First-principles data

We ran HSEsol on a neutral Se-on-S antisite (site 2 of 5) in a sheet of Hf2TiS5Se (27-atom cell) and found that its EA is 5.22 eV.

When the (11-20) surface of LiBa2AgP2 [P-6m2] (6.7 Å film) is calculated with rev-vdW-DF2, the EA is 2.61 eV.

We ran HSE on the tellurium (0001) surface [P3_121] (film 6.0 angstroms in thickness) and found that its EA is 5.46 eV. In the lab, Te (P3121) shows an electron affinity of 4.6 eV.

When the BaScAuSe3 (010) surface [P2_1/m] (film 8.1 angstroms in thickness) is calculated with GGA-PBEsol, the EA is 3.47 eV.

We ran r²SCAN on the (001) surface of YCuS2 [P212121] (18.5 Å film) and found that its EA is 4.26 eV.

When the MgBe2P2 (11-20) surface [P-3m1] (film 9.1 angstroms in thickness) is calculated with LAK, the EA is 3.71 eV.

When the (110) surface of CdHgTe2 [I-42d] (11.5 Å film) is calculated with HISS, the EA is 3.97 eV.

When the NaCuBrI (11-20) surface [P3m1] (film 10.8 angstroms in thickness) is calculated with BEEF-vdW, the EA is 3.03 eV.

We ran HSEsol on a sheet of Pd2GeO6 [C2/m] (3 layers) and found that its EA is 6.36 eV.

We ran HSE on the cobalt phosphoselenide (010) surface [Pca2_1] (film 11.1 angstroms in thickness) and found that its EA is 4.17 eV.

When the SrTcO3 (001) surface [C2/m] (film 8.2 angstroms in thickness) is calculated with LDA, the EA is 4.21 eV.

We ran HSE on the In4AlP2Sb3 (010) surface [Imm2] (film 8.8 angstroms in thickness) and found that its EA is 3.87 eV.

We ran HISS on the InGa4As2Sb3 (100) surface [I-4m2] (film 4.3 angstroms in thickness) and found that its EA is 3.89 eV.

We ran N12-SX on the KNaC2 (010) surface [Pnma] (film 13.6 angstroms in thickness) and found that its EA is 0.92 eV.

When a freestanding sheet of Hf2PtSe3Te3 [Cm] (1 layer thick) is calculated with r2SCAN+D3(BJ) (remark: doubtful: the cells may differ in a second way, such as a distortion that only some of them made, so their differences needn't come from the stated change), the EA is 4.47 eV.

When a sheet of SnZnTe2 [P63mc] (2 layers) is calculated with HSE06+D3(BJ) (remark: doubtful), the EA is 5.45 eV.

When the Ge2Si3 (001) surface [C2/c] (9.3 Å layer with hydrogen surface passivation) is calculated with HSE, the EA is 3.19 eV.

When the (10-10) surface of Zn3S2Te [P63mc] (3.4 Å film) is calculated with HSE, the EA is 3.31 eV.

When the Ag2HgGeSe3Te (010) surface [Cm] (film 4.2 angstroms in thickness) is calculated with HSE, the EA is 3.72 eV.

When the (110) surface of Ga3As2Sb [Cmc21] (4.0 Å film) is calculated with HISS+SOC, the EA is 3.44 eV.

We ran r2SCAN+SOC on the CsCuAs (010) surface [C2/m] (film 6.2 angstroms in thickness) and found that its EA is 2.93 eV.

We ran PBEsol+U on the (110) surface of Fe2HfF8 [I-42m] (10.4 Å film) and found that its EA is 3.94 eV.

When a freestanding sheet of HfSSe [Cm] (N = 2 layers) is calculated with r2SCAN+D3(BJ) (remark: doubtful), the EA is 5.05 eV.

When the (010) surface of MgZn3SSe3 [Cm] (10.0 Å film) is calculated with r2SCAN+D4, the EA is 3.36 eV.

When a sheet of HfS2 is calculated with HISS, the EA is 4.89 eV.

When the B4P2AsSb (11-20) surface [R3m] (film 8.4 angstroms in thickness) is calculated with HISS, the EA is 4.43 eV.

We ran HSE on the lanthanum cobaltite (100) surface [Pnma] (film 10.6 angstroms in thickness) (remark: doubtful) and found that its EA is 5.46 eV.

When the rubidium hydrosulfide (11-20) surface [R3m] (film 10.3 angstroms in thickness) is calculated with r2SCAN+D3(BJ), the EA is 1.26 eV.

We ran LDA on the Ba2CdAsBi (110) surface [Cmc2_1] (film 9.1 angstroms in thickness) and found that its EA is 1.71 eV.

When the thallium chloride (110) surface [Fm-3m] (film 11.2 angstroms in thickness) is calculated with SCAN, the EA is 3.19 eV.

When the rocksalt strontium sulfide (001) surface (film 12.0 angstroms in thickness) is calculated with r²SCAN, the EA is 1.79 eV.

We ran HSE on a thin film exposing the (001) face of NbGaF6 (roughly 13 angstroms thick, using the ordered phase's crystallographic axes, outermost fluorine atoms replaced by bromine) and found that its EA is 4.05 eV.